## Ta3TiMo2Pt2 (I4mm)
r²SCAN results
remark: doubtful: the cell and its end members may not have kept one structure
energy of mixing from Ti2MoPt and Ta2MoPt in the P4/mmm structure: -15.83 meV/atom